Simulation summary

hydroxylated α-cristobalite SiO$_{2}$(101) (single silanols, 4.9 OH/nm²), band of the O-H stretch of hydrogen-bonded OH bonded to Hf and Si (one mode per cell) at the reacting site after the step O-SiMe3* + HfCl4 → O-HfCl3* + SiMe3Cl (earlier: SiMe3(NMe2) binds at O-H and loses NMe2 as HNMe2), 1.6 nm² cell by r2SCAN+rVV10 (remark: not checked against measurements; the product may have lower forms) => IR intensity per cell from the dynamic dipole normal to the surface 0.1 km/mol